DFT results

compound & space group & functional & ΔE_f [eV/atom] \\
\hline
LiCuGe & F4̄3m & r²SCAN & -0.06 \\